Simulation summary

alpha-alane (aluminum trihydride), ε_biax = -1.6% in the (0001) plane
functional: r2SCAN
lowest zone-centre optic mode frequency (negative when imaginary): 327.8 cm-1

tetragonal AlCd2 (I4/mmm)
functional: r2SCAN
lowest zone-centre optic mode frequency (negative when imaginary): 85.42 cm-1